{"formula": "rhombohedral perovskite lanthanum aluminate", "case": "vacancy-H pair (V_O–H_i), charge +1, atom: Al with 5 O at 1.83 to 1.88 Å, 2.0 Å from the defect", "xc": "r2SCAN ΔSCF", "remark": "such values missed their lab check, which had only other elements; the H fills the vacancy", "Al 2p core-level shift relative to the perfect crystal [eV]": 0.16, "initial-state Al 2p binding-energy shift with respect to the pristine crystal [eV]": 0.25, "ΔE_B(Al 2p) due to final-state effects (vs. the pristine host) [eV]": -0.09}
{"formula": "HfO2 on Al2O3 (both amorphous)", "case": "Al atom (bonded to 5 O at 1.81 to 2.00 Å; 2.7 Å from the defect's centre; 0.2 Å into the amorphous Al2O3 from the interface) at an O vacancy (charge +2; 0.5 Å into the amorphous HfO2 from the interface) in a stack", "xc": "PBEsol ΔSCF on HSE06 geometries", "remark": "atoms' shifts narrowly missed their lab check; one small model of the interface; includes a wider rearrangement of the stack; atoms move off their sites; the frozen core made Al's shifts 12% off in test molecules", "Al 2p BE shift (reference: mean peak position inside the amorphous Al2O3, defect absent) [eV]": 0.68, "initial-state component of the Al 2p binding-energy shift, referenced to the average peak position inside the pristine a-Al2O3 [eV]": 0.92, "ΔBE(Al 2p), final-state component, w.r.t. avg. BE inside defect-free a-Al2O3 [eV]": -0.24}
{"formula": "Al2O3 on InGaZnO4 (both amorphous)", "case": "Al atom (bonded to 4 O at 1.75 to 1.82 Å; 1.3 Å from the defect's centre; 0.1 Å into the amorphous InGaZnO4 from the interface) at an O vacancy with added 2 Cl (charge 0; 0.9 Å into the amorphous InGaZnO4 from the interface) in a stack", "xc": "HSE06 ΔSCF", "remark": "atoms' shifts narrowly missed their lab check; one small model of the interface; includes a wider rearrangement of the stack; the frozen core made Al's shifts 12% off in test molecules", "E_B(Al 2p, with defect) − E_B(Al 2p, same atom without defect) [eV]": 0.46}
{"formula": "4H-silicon carbide", "case": "Al-P pair (Al_Si–P_Si), 4H polytype, charge 0, on the Si site with 4 C at 1.88 to 1.89 Å, atom: Al with 4 C at 1.96 to 2.01 Å, part of the defect", "xc": "HSE06 ΔSCF on r2SCAN geometries", "remark": "such values missed their lab check, which had only other elements", "Al 2p binding energy minus that of aluminum substituting for silicon in charge state -1 [eV]": 0.51}
{"formula": "monoclinic hafnium oxide", "case": "Al-Ti pair (Al_Hf–Ti_Hf), charge -1, atom: Al with 6 O at 1.85 to 2.12 Å, part of the defect", "xc": "HSE06 ΔSCF on r2SCAN geometries", "remark": "such values missed their lab check, which had only other elements", "Al 2p binding energy minus that of aluminum substituting for hafnium in charge state -1 [eV]": 0.01}
{"formula": "aluminum nitride (AlN)", "case": "Hf-Hf pair (Hf_Al–Hf_Al), charge -2, atom: Al with 4 N at 1.76 to 1.90 Å, 3.4 Å from the defect", "xc": "r2SCAN ΔSCF", "remark": "such values missed their lab check, which had only other elements", "Al 2p core-level shift relative to the perfect crystal [eV]": -1.54, "initial-state Al 2p binding-energy shift with respect to the pristine crystal [eV]": -1.41, "ΔE_B(Al 2p) due to final-state effects (vs. the pristine host) [eV]": -0.13}
{"formula": "epitaxial Al0.25Ga0.75N constrained to the in-plane lattice of its GaN(0001) substrate", "case": "Al atom (bonded to 3 N at 1.81 to 1.82 Å; 2.4 Å from the defect's centre; 0.8 Å into the Al0.25Ga0.75N from the interface at the N face (000-1) of GaN) at an N vacancy (charge +3; 1.6 Å into the Al0.25Ga0.75N from the interface at the N face (000-1) of GaN) in a stack", "xc": "HSE06 ΔSCF", "remark": "atoms' shifts narrowly missed their lab check; one small model of the interface; the alloy is an ordered stand-in; the frozen core made Al's shifts 12% off in test molecules", "Al 2p core-level shift relative to the mean binding energy inside defect-free Al0.25Ga0.75N [eV]": 1.81}
{"formula": "Al2O3 on Al0.25Ga0.75N(0001)", "case": "Al atom (bonded to 1 H at 1.69 Å and 4 O at 1.80 to 1.88 Å; bonded to the added H; 1.7 Å into the amorphous Al2O3 from the interface at the Ga face (0001) of Al0.25Ga0.75N) at interstitial H (charge -1; 0.3 Å into the amorphous Al2O3 from the interface at the Ga face (0001) of Al0.25Ga0.75N) in a stack", "xc": "r2SCAN ΔSCF on HSE06 geometries", "remark": "atoms' shifts narrowly missed their lab check; one small model of the interface; the glass has partly ordered; the frozen core made Al's shifts 12% off in test molecules", "E_B(Al 2p, with defect) − E_B(Al 2p, same atom without defect) [eV]": -1.02}
{"formula": "ZrO2 on Al2O3 (both amorphous)", "case": "Al atom (bonded to 4 O at 1.77 to 1.87 Å and 1 Al at 2.80 Å; 1.9 Å from the defect's centre; 3.8 Å into the amorphous Al2O3 from the interface) at an O vacancy (charge 0; 4.2 Å into the amorphous Al2O3 from the interface) in a stack", "xc": "r2SCAN ΔSCF on HSE06 geometries", "remark": "atoms' shifts narrowly missed their lab check; one small model of the interface; the frozen core made Al's shifts 12% off in test molecules", "E_B(Al 2p, with defect) − E_B(Al 2p, same atom without defect) [eV]": -0.21}
{"formula": "Al2O3 on 4H-SiC(0001)", "case": "Al atom (bonded to 1 O at 1.82 Å, 1 C at 2.04 Å and 2 Al at 2.49 to 2.52 Å; 1.2 Å from the defect's centre; 1.2 Å into the amorphous Al2O3 from the interface at the C face (000-1) of 4H-SiC) at an O vacancy (charge -2; 1.8 Å into the amorphous Al2O3 from the interface at the C face (000-1) of 4H-SiC) in a stack", "xc": "r2SCAN ΔSCF on HSE06 geometries", "remark": "atoms' shifts narrowly missed their lab check; one small model of the interface; the frozen core made Al's shifts 12% off in test molecules", "Al 2p BE shift (reference: mean peak position inside the amorphous Al2O3, defect absent) [eV]": -4.17}
{"formula": "tetragonal strontium titanate", "case": "Al-F pair (Al_Ti–F_O), charge 0, on the O site with 2 Ti at 1.96 Å and 4 Sr at 2.76 Å, atom: Al with 5 O at 1.85 to 1.91 Å and 1 F at 1.95 Å, part of the defect", "xc": "r2SCAN ΔSCF", "remark": "such values missed their lab check, which had only other elements", "Al 2p binding energy minus that of aluminum substituting for titanium in charge state -1 [eV]": 0.22, "Al 2p initial-state CLS vs. Al_Ti (q = -1) [eV]": 0.16, "final-state contribution to the Al 2p core-level shift relative to Al on the Ti site in charge state -1 [eV]": 0.06}
{"formula": "alpha-Al2O3", "sg": "R-3c", "case": "N on O's site next to Y on Al's site, charge +1, atom: Al with 5 O at 1.79 to 2.05 Å and 1 N at 1.89 Å, 1.9 Å from the defect", "xc": "PBEsol ΔSCF on r2SCAN geometries", "remark": "such values missed their lab check, which had only other elements", "Al 2p core-level shift relative to the perfect crystal [eV]": 0.38}
{"formula": "Al2O3 on GaN(0001)", "case": "Al atom (bonded to 4 O at 1.76 to 1.84 Å; 3.2 Å from the defect's centre; 4.8 Å into the amorphous Al2O3 from the interface at the Ga face (0001) of GaN) at interstitial H (charge +1; 2.6 Å into the amorphous Al2O3 from the interface at the Ga face (0001) of GaN) in a stack", "xc": "PBEsol ΔSCF on HSE06 geometries", "remark": "atoms' shifts narrowly missed their lab check; one small model of the interface; the glass has partly ordered; the frozen core made Al's shifts 12% off in test molecules", "E_B(Al 2p, with defect) − E_B(Al 2p, same atom without defect) [eV]": 0.29, "initial-state contribution to the Al 2p core-level shift relative to the same atom without the defect [eV]": 0.30, "final-state relaxation contribution to the Al 2p BE shift vs. the same atom with no defect [eV]": -0.01}
{"formula": "aluminum arsenide (AlAs)", "case": "vacancy-H pair (V_Al–H_i), charge -2, atom: Al with 4 As at 2.41 to 2.49 Å, 3.9 Å from the defect", "xc": "PBEsol ΔSCF on r2SCAN geometries", "remark": "such values missed their lab check, which had only other elements; one k-point can split like atoms by about 0.3 eV", "Al 2p core-level shift relative to the perfect crystal [eV]": -0.73}
{"formula": "Al2O3 on InGaZn4O7 (both amorphous)", "case": "Al atom (bonded to 5 O at 1.82 to 1.92 Å; 4.6 Å from the defect's centre; 2.2 Å into the amorphous Al2O3 from the interface) at an O vacancy with added H (charge +3; 2.6 Å into the amorphous Al2O3 from the interface) in a stack", "xc": "HSE06 ΔSCF", "remark": "atoms' shifts narrowly missed their lab check; one small model of the interface; includes a wider rearrangement of the stack; atoms move off their sites; the passivant doesn't stay bonded at the defect; the frozen core made Al's shifts 12% off in test molecules", "E_B(Al 2p, with defect) − E_B(Al 2p, same atom without defect) [eV]": 1.02}
{"formula": "a-Al2O3 between two W(110) contacts (6.2 extra O/nm²)", "case": "Al atom (bonded to 4 O at 1.75 to 1.88 Å and 1 H at 1.80 Å; bonded to the added H; 2.8 Å into the amorphous Al2O3 from the electrode's outer plane) at H on O's site (1.5 Å into the amorphous Al2O3 from the electrode's outer plane) in a stack", "xc": "r2SCAN ΔSCF", "remark": "atoms' shifts narrowly missed their lab check; one small model of the interface; the stack has a lower, rebuilt form; includes a wider rearrangement of the stack; atoms move off their sites; the frozen core made Al's shifts 12% off in test molecules", "E_B(Al 2p, with defect) − E_B(Al 2p, same atom without defect) [eV]": -0.25}